Calculated properties

Within TASK, an O vacancy with 2 neighboring O replaced by 2 N, near the a-Al2O3/a-SiO2 interface (1.2 angstroms inside the Al2O3 (amorphous) from interface 1) (remark: one site in one model; includes a wider rearrangement of the stack; an unsure charge correction; the same calculation in HSE06 missed its lab check) is found to have a trap energy ET − EV for the 0/-1 transition, with respect to the a-Al2O3 valence band of 3.59 eV, a trap energy ET − EV for the -1/-2 transition, with respect to the a-Al2O3 valence band of 4.09 eV and a trap energy ET − EV for the -2/-4 transition, with respect to the a-Al2O3 valence band of 4.24 eV.